First-principles data

H/Si0.5Ge0.5(100)-(2×1) (1 H per dimer atom) + HF (4.9 nm⁻²), recoil ejection of H from the surface, H knocked outward at 0° to the surface normal, starting 0.91 Å below the highest atom, 1 H-Ge bond to the substrate, 1.22 nm² supercell at 0 K by r2SCAN (remark: Bader's method divides the host's own bonds unreliably) -> avg. Bader charge (bonded Ge neighbors, pre-kick) 0.42 e